Simulation summary

Within DFT (r2SCAN), Sc2CuN in No. 63 is found to have a formation energy of -1.13 eV/atom.
Within r2SCAN+rVV10, CaLa5Sb6 in No. 12 is found to have a plasma frequency of 2.33 eV, a rms Fermi velocity of 4.21 ×10⁵ m/s, a resistivity times mean free path of 42.1 ×10⁻¹⁶ Ω m², a lowest plasma frequency of 2.31 eV, a highest plasma frequency of 2.35 eV and a resistivity times mean free path along best axis of 41.2 ×10⁻¹⁶ Ω m².
Within DFT (r2SCAN), Mg3Pd2Pt in P-3m1 is found to have an interband ε2 (3 eV) of 7.3 and an interband ε2 (5 eV) of 4.2.
Y3Au8Al3 in No. 12 was studied in DFT (r2SCAN), where its width of hyperbolic range equals 0.00 eV and its mean interband ε2 from 800 to 2500 nm equals 49.
Ba2PaBr8 in No. 12 was studied in r2SCAN+rVV10 shifted to the HSE06 gap, where its refractive index at 589 nm (along b) equals 1.74, its refractive index at 589 nm (at 29° from a) equals 1.75 and its refractive index at 589 nm (at 25° from c) equals 1.78.
Within DFT (r2SCAN), Ba3Rh3Sn in No. 63 is found to have a shear modulus of 18.8 GPa, a Young's modulus of 50.1 GPa, a Poisson ratio of 0.33, a density of 7.24 g/cm³, a hydrostatic bulk modulus of 48.6 GPa and a universal anisotropy index of 0.24.
PtAgSb in F-43m was studied in DFT (r2SCAN), where its electrons per atom (filled shells, Sb 5p) equals 3.4 and its band centre from the Fermi level (filled shells, Sb 5p) equals -3.87 eV.
Within DFT (r2SCAN), Sc2CoPd in No. 123 is found to have a quadrupole coupling size (Co) of 11.8 MHz, a highest NQR line (Co) of 2.53 MHz, a field gradient Vzz (Pd) of -4.38 ×10²¹ V/m², a field gradient's asymmetry (Pd) of 0.00, a quadrupole coupling size (Pd) of 69.8 MHz and a highest NQR line (Pd) of 20.9 MHz.
Within r2SCAN+U, In3CrF6 in No. 148 is found to have a bulk over shear modulus of 2.84, a longitudinal sound speed of 2.68 km/s, a transverse sound speed of 1.31 km/s, a mean sound speed of 1.47 km/s, a Debye temperature of 172 K and a minimum lattice thermal conductivity of 0.46 W/(m K).
Within DFT (r2SCAN), Na7BiO6 in C2/m is found to have a computed least direct gap with spin-orbit coupling of 1.82 eV.
Within DFT (r2SCAN), SrCaCu2Ge2 in No. 164 is found to have a resistivity times mean free path along worst axis of 52.2 ×10⁻¹⁶ Ω m² and a spin polarisation of current of -4 %.
Within DFT (r2SCAN), ZnGaAl3 in P21/m is found to have a permittivity at 633 nm (ε1) of -54 and a permittivity at 633 nm (ε2) of 18.